DFT results

With r²SCAN, we obtain for a perfect crystal of fcc Cu (ideal tension perpendicular to (-1-15), 0 K, in-plane lattice held, zero shear strain, minimum-size cell with no slip freedom) (remark: not checked against measurements) an ideal tensile strength (ITS, max. normal stress) of 24.6 GPa.
With HSE06 on r2SCAN geometries, we obtain for hexagonal indium monophosphide (P63mc) (B4 structure, tensile axis ∥ [0001], uniaxial stress state) (remark: the same calculation in r2SCAN missed its lab check) a theoretical tensile strength (estimated at the strain of the r2SCAN stress peak) of 12.6 GPa.
With r²SCAN, we obtain for an ordered alloy with Ca on 1 of 16 Mo sites in Mo (Im-3m) (neutral Mo15Ca cell of symmetry Pm-3m, in tension along [100], other stresses relaxed) (remark: not checked against measurements; earlier instabilities weren't tested) an ideal tensile strength (first maximum of the true stress) of 25.7 GPa, an engineering tensile strain at peak stress of 12.5 % and a change in ideal tensile strength relative to the pure host of -18.6 %.
Calculations on the Σ5 (210)[001] symmetric tilt grain boundary in CsCl-type NiAl (pulled perpendicular to the grain boundary at fixed cross-section and 0 K, 88-site bicrystal cell, 5.7 Å across at minimum, grains 14 Å thick, energy cutoff of 450 eV) with r²SCAN (remark: not checked against measurements; usually a few % past an instability) yield an ideal tensile strength (ITS, max. normal stress) of 18.8 GPa.